Computed values

MnPt in P4/mmm, dilute Si solute; r²SCAN (remark: it replaces Mn); ΔH_soln (at solute saturation): 0.95 eV; volume difference relative to the pure host: -0.6 Å³ per solute atom
Mg2NiRh5B2 in P4/mbm, isolated Cr solute atom; r²SCAN (remark: it replaces Ni); ΔH_soln (at solute saturation): -0.14 eV; volume difference relative to the pure host: 3.6 Å³ per solute atom; magnetic moment of the solute atom: -2.7 μB
ε-Ag3Sn in Pmmn, dilute Al solute; r²SCAN (remark: it replaces Sn); ΔH_soln (at solute saturation): 0.24 eV; volume difference relative to the pure host: -8.4 Å³ per solute atom
ZrMn6Ge6 in P6/mmm, dilute As solute; r²SCAN (remark: it replaces Ge); ΔH_soln (at solute saturation): 0.59 eV; volume difference relative to the pure host: 1.4 Å³ per solute atom; magnetic moment of the solute atom: 0.1 μB